First-principles data

* bare cobalt(0001), inhibitor layer of butylphosphonic acid (bound by BuPO3H2 → PC4H10O3* + ½ H2), 1.47 nm² surface unit cell: RPBE//r2SCAN+rVV10 (remark: r2SCAN+rVV10 missed its lab check on layers' densities and losses) reaction energy per added molecule (from 0 to 0.7 per nm²) 0.14 eV, reaction energy per added molecule (from 0.7 to 1.4 per nm²) -0.43 eV, reaction energy per added molecule (from 1.4 to 2 per nm²) -0.43 eV, reaction energy per added molecule (from 2 to 2.7 per nm²) 0.10 eV, reaction energy per added molecule (from 2.7 to 3.4 per nm²) 1.05 eV, reaction energy per added molecule (from 3.4 to 4.1 per nm²) -0.26 eV
* cubic Mo [Im-3m], biaxial tension, ε_xx = ε_yy, σ_zz = 0, z ⊥ (111): RPBE (remark: not checked against measurements; in r2SCAN an instability sets in before the peak) ideal biaxial strength (first peak of the true stress) 35.6 GPa, engineering biaxial strain at the peak stress 20 %
* bare TiN (100) substrate, surface Ti atom (bonded to H and 5 N; 0.1 Å below the adsorbate-free surface's top heavy atom; one of 2 alike) beside intact adsorbed SiH3(NiPr2), adsorbed at a surface density of 0.86 × 10¹⁴ per cm²: PBEsol ΔSCF on r2SCAN+rVV10 geometries (remark: its lab check passed, but had no case like this) core-level Ti 2p3/2 binding-energy shift (relative to the substrate's own line) 0.02 eV
* borophosphosilicate glass with three B and two P to 14 Si (modelled as Si28B6P4O75), one Ne atom, at one cell's bottleneck, in a ring of 5 Si, 3 B, 1 P and 9 O atoms, centred 1.92 Å from the nearest atom of the undisturbed glass, closest contact Ne to B 2.30 Å: rev-vdW-DF2 on r2SCAN+rVV10 geometries (remark: not checked against measurements; the glass is a bond-switching model; the top is approximate, as no saddle converged) barrier to permeation (highest point of the easiest path through the glass, relative to the free gas) 0.71 eV, barrier to diffusion (highest point of the easiest path through the glass, relative to the lowest site) 0.83 eV
* Si DB backed by three O atoms near the Si0.75Ge0.25(001)/SiO2 interface, Si0.75Ge0.25 strained to Si, 3.6 Å into the amorphous SiO2 from interface 2, total charge 0, reaction: Si• + HCl → Si-Cl + H: RPBE (remark: one path at one site in one model; the released atom ends up bonded, not free; an end point may not be fully relaxed; more than one step, with one saddle converged; the path dips below its start; not checked against measurements) forward barrier 0.43 eV
* gaseous SiMe2(OEt)2, name: diethoxydimethylsilane: ωB97M-V//ωB97X-D3(BJ) (remark: not checked against measurements) vertical ionization energy 9.90 eV, adiabatic ionization energy 9.15 eV
* adsorbate-free Si(100) with buckled Si-Si dimers in a p(2×2) arrangement, Cl atom (bonded to Si of the surface; one of 3 alike) of reacted PCl3 (split into P (on Si) and 3 × Cl (on Si)), adsorbed at a surface density of 0.85 × 10¹⁴ per cm²: r2SCAN ΔSCF on r2SCAN+rVV10 geometries (remark: its lab check passed, but had no case like this; other products may be lower) core-level Cl 2p3/2 binding energy (from the vacuum level of the adsorbate-free surface, calibrated to one measured line) 204.03 eV
* bare Si0.5Ge0.5(100) in the p(2×2) buckled-dimer reconstruction, Al atom (in C2H6Al; bonded to 2 C, and to Ge and Si of the surface) of reacted AlMe3 (split into C2H6Al (on Ge and Si) and CH3 (on Si)), adsorbed at a surface density of 0.82 × 10¹⁴ per cm²: r2SCAN+rVV10 (remark: one random arrangement of the alloy; other products may be lower) shortest bond length Al-C 1.94 Å, longest bond length Al-C 2.28 Å, bond length Al-Ge (to the surface) 2.40 Å, bond length Al-Si (to the surface) 2.55 Å, height above the adsorbate-free surface's top heavy atom 0.6 Å